DFT results

r2SCAN predicts that Y2Ni2Ir2P3 (I-4m2) has a Ni–P nearest-neighbor distance of 2.16 Å, an Ir–P nearest-neighbor distance of 2.44 Å and an Y–P nearest-neighbor distance of 2.94 Å.
r²SCAN+rVV10 gives RaAt2 (Fm-3m) a number of electrons in occupied 6p states per At atom of 5.7 and a DOS-weighted average of E − E_VBM over occupied At 6p states of -1.22 eV.